cubic Sr3Cu4Al4 (I-43m, cubic) was studied in r²SCAN, where its colour CIELAB (L*) equals 81, its colour CIELAB (a*) equals -2, its colour CIELAB (b*) equals 5 and its colour CIELAB (C*) equals 6. Ag3In3Ga8 (Immm) was studied in r²SCAN, where its width of hyperbolic range equals 0.00 eV and its mean interband ε2 from 800 to 2500 nm equals 92. tetragonal Ti3Fe4Zn (P4/mmm, tetragonal) was studied in r²SCAN (remark: metallic, and in good metals electrons carry most of the heat), where its bulk over shear modulus equals 2.14, its longitudinal sound speed equals 5.40 km/s, its transverse sound speed equals 2.90 km/s, its mean sound speed equals 3.23 km/s, its Debye temperature equals 405 K and its minimum lattice thermal conductivity equals 1.1 W/(m K). orthorhombic Pd14AuGe (Amm2, orthorhombic) was studied in r²SCAN, where its electrons per atom (filled shells, Pd 4d) equals 9.3, its band centre from the Fermi level (filled shells, Pd 4d) equals -2.50 eV, its electrons per atom (filled shells, Au 5d) equals 9.7, its band centre from the Fermi level (filled shells, Au 5d) equals -4.46 eV, its electrons per atom (filled shells, Ge 4s) equals 1.5 and its band centre from the Fermi level (filled shells, Ge 4s) equals -8.86 eV. Within r²SCAN, the Mössbauer signal from 119Sn nuclei in orthorhombic ScCoSn (Cmcm, orthorhombic) is found to have an isomer shift against CaSnO3 or SnO2 (Sn) of 1.63 mm/s, a quadrupole splitting (Sn) of -0.97 mm/s, a field gradient Vzz (Sn) of 10.3 ×10²¹ V/m² and a field gradient's asymmetry (Sn) of 0.91. TlLaTiS4 (P21/m) was studied in r2SCAN+rVV10, where its nearest neighbours (Ti–S) equals 2.24 Å, its nearest neighbours (La–S) equals 2.90 Å and its nearest neighbours (Tl–S) equals 3.17 Å. orthorhombic Rh2B (Fdd2, orthorhombic) was studied in r²SCAN, where its width of hyperbolic range equals 0.00 eV and its mean interband ε2 from 800 to 2500 nm equals 54. hexagonal SmRhSn (P-62m, hexagonal) was studied in r²SCAN, where its plasma frequency equals 3.22 eV, its rms Fermi velocity equals 3.18 ×10⁵ m/s, its resistivity times mean free path equals 17.9 ×10⁻¹⁶ Ω m², its lowest plasma frequency equals 2.73 eV, its highest plasma frequency equals 4.03 eV and its resistivity times mean free path along best axis equals 11.6 ×10⁻¹⁶ Ω m². tetragonal NbVB (I4/mmm, tetragonal) was studied in r²SCAN, where its resistivity times mean free path along worst axis equals 17.5 ×10⁻¹⁶ Ω m². Within r2SCAN+U+rVV10 shifted to the HSE06 gap, monoclinic CsNaMnBr4 (P2_1/m, monoclinic) is found to have a refractive index at long wavelengths of 1.73, an electronic permittivity of 2.99, a refractive index at 589 nm of 1.76, a birefringence at long wavelengths of 0.024, a birefringence at 589 nm of 0.025 and a Abbe number of 32. Within r²SCAN, monoclinic NaIrF6 (C2/m, monoclinic) is found to have a net moment of 0.0 μB per atom. Within r²SCAN, Sc4InBiN2 (P-6m2) is found to have a shear modulus of 64.4 GPa, a Young's modulus of 161 GPa, a Poisson ratio of 0.25, a density of 6.33 g/cm³, a hydrostatic bulk modulus of 108 GPa and a universal anisotropy index of 0.10. monoclinic Ce2Ni5B4 (C2/m, monoclinic) was studied in r²SCAN, where its nearest neighbours (B–B) equals 1.68 Å, its nearest neighbours (Ni–B) equals 2.02 Å and its nearest neighbours (Ce–B) equals 2.84 Å. Within HSE06, tetragonal La2BeGa2O7 (P-42_1m, tetragonal) is found to have a calculated band gap of 5.5 eV. Within r2SCAN+U, BiFeO3 (R-3) is found to have a calculated band gap of 2.3 eV. Within r²SCAN, hexagonal Sc4GaGeC2 (P-6m2, hexagonal) is found to have a colour CIELAB (L*) of 77, a colour CIELAB (a*) of 0.00, a colour CIELAB (b*) of 10 and a colour CIELAB (C*) of 10. Within r2SCAN+U, triclinic BaV3O8 (P-1, triclinic) is found to have an elastic constant (C44) of 37.4 GPa, an elastic constant (C55) of 41.3 GPa, an elastic constant (C66) of 51.8 GPa, an elastic constant (C14) of -24.3 GPa, an elastic constant (C15) of -6.6 GPa and an elastic constant (C16) of 0.1 GPa. orthorhombic La2Mg4CoIr (Amm2, orthorhombic) was studied in r²SCAN, where its nearest neighbours (Mg–Ir) equals 2.76 Å, its nearest neighbours (Mg–Co) equals 2.78 Å, its nearest neighbours (La–Co) equals 2.94 Å and its nearest neighbours (La–Ir) equals 2.99 Å. Within r²SCAN, orthorhombic PaNbO5 (P222_1, orthorhombic) is found to have an electrons per atom (filled shells, Pa 6d) of 1.5, a band centre from the valence band top (filled shells, Pa 6d) of -3.30 eV, an electrons per atom (filled shells, Pa 5f) of 1.4, a band centre from the valence band top (filled shells, Pa 5f) of -2.02 eV, an electrons per atom (filled shells, Nb 4d) of 2.5 and a band centre from the valence band top (filled shells, Nb 4d) of -3.40 eV. Within r²SCAN, orthorhombic Sr2Cu2O5 (Pbam, orthorhombic) is found to have a plasma frequency of 1.48 eV, a rms Fermi velocity of 2.18 ×10⁵ m/s, a resistivity times mean free path of 56.6 ×10⁻¹⁶ Ω m², a lowest plasma frequency of 0.81 eV, a highest plasma frequency of 2.18 eV and a resistivity times mean free path along best axis of 30.8 ×10⁻¹⁶ Ω m². trigonal Fr2LiCrF6 (P-3m1, trigonal) was studied in r2SCAN+U shifted to the HSE06 gap, where its refractive index at long wavelengths equals 1.54, its electronic permittivity equals 2.36, its refractive index at 589 nm equals 1.55, its birefringence at long wavelengths equals 0.011, its birefringence at 589 nm equals 0.012 and its Abbe number equals 81. Within r²SCAN, orthorhombic ScHfZr6 (Amm2, orthorhombic) (remark: metallic, and in good metals electrons carry most of the heat) is found to have a bulk over shear modulus of 1.93, a longitudinal sound speed of 4.76 km/s, a transverse sound speed of 2.64 km/s, a mean sound speed of 2.94 km/s, a Debye temperature of 306 K and a minimum lattice thermal conductivity of 0.68 W/(m K). hexagonal MgZrAu2Ga2 (P-6m2, hexagonal) was studied in r²SCAN, where its electrons per atom (filled shells, Ga 4p) equals 2.7 and its band centre from the Fermi level (filled shells, Ga 4p) equals -3.23 eV. Within r2SCAN+SOC, tetragonal HfZrGe2O8 (I-4m2, tetragonal) is found to have a r2SCAN gap with the coupling of 5.10 eV. tetragonal Th2ScNi2 (P4/mbm, tetragonal) was studied in r²SCAN, where its permittivity at 633 nm (ε1) equals -5.9 and its permittivity at 633 nm (ε2) equals 24. tetragonal ordered Mg0.5Zn0.5Pd (P4/mmm, tetragonal) was studied in r²SCAN, where its mean Bader charge (Mg) equals 1.60 e, its mean Bader charge (Pd) equals -0.93 e and its mean Bader charge (Zn) equals 0.26 e. Within r2SCAN+rVV10, triclinic C6H5AsN2S2 (P-1, triclinic) is found to have an elastic constant (C24) of 0.8 GPa, an elastic constant (C25) of -0.4 GPa, an elastic constant (C26) of 5.9 GPa, an elastic constant (C34) of 3.4 GPa, an elastic constant (C35) of -1.5 GPa and an elastic constant (C36) of -2.8 GPa. Within r2SCAN+rVV10, monoclinic Y6PtTe5 (C2/m, monoclinic) is found to have an electrons per atom (filled shells, Te 5p) of 4.6 and a band centre from the Fermi level (filled shells, Te 5p) of -4.03 eV. tetragonal FrNaF2 (P4/nmm, tetragonal) was studied in r2SCAN shifted to the HSE06 gap, where its refractive index at 589 nm (across c) equals 1.53 and its refractive index at 589 nm (along c) equals 1.54. Within r2SCAN+rVV10, C15H13ClO5 (P-1) is found to have a hole mass (at 19° from [10−1]) of 15 m_e. Within HSE06, orthorhombic La2ThS5 (Pnma, orthorhombic) is found to have a calculated least direct gap of 2.26 eV, a calculated band gap with spin-orbit coupling of 2.21 eV and a calculated least direct gap with spin-orbit coupling of 2.21 eV. Within HSE06, triclinic La3TaO7 (P-1, triclinic) is found to have a calculated least direct gap of 5.18 eV, a calculated band gap with spin-orbit coupling of 5.13 eV and a calculated least direct gap with spin-orbit coupling of 5.14 eV. In the lab, La3TaO7 (orthorhombic weberite, Cmcm) shows a band gap of 4.6 eV.